DFT results

According to HSE06, a tin vacancy defect in rutile SnO2 (P42/mnm, no. 136) (charge -1, spin 1/2, about C1 symmetry, nucleus: Sn with 6 O at 2.00 to 2.26 Å, 3.07 Å from the atom with the most spin) (remark: the state is in doubt; the isotropic part lacks core polarization) has a smallest-magnitude principal value of the ¹¹⁹Sn hyperfine tensor of 46.3 MHz, a ¹¹⁹Sn HFC tensor principal value (second largest in magnitude) of 52.4 MHz and an A(¹¹⁹Sn) principal value (largest in magnitude) of 53.7 MHz.